DFT results

a shorted capacitor of polar (Pca21) Hf0.5Zr0.5O2 (001) between IrAl(110) electrodes, 8 cation planes thick, ordered alloy, CsCl-type IrAl strained to fit the film, abrupt single-domain model, polarization counted from cubic fluorite, at the interface that the polarization points toward by r²SCAN+rVV10 (remark: not checked against measurements) => surface density of contacts between the film's Zr and the electrode's Ir 7.6 per nm², shortest contact distance between film Zr and electrode Ir atoms 2.76 Å, mean interfacial bond length between film Zr and electrode Ir 3.16 Å, surface density of contacts between the film's Hf and the electrode's Ir 5.0 per nm², shortest contact distance between film Hf and electrode Ir atoms 2.84 Å, mean interfacial bond length between film Hf and electrode Ir 2.99 Å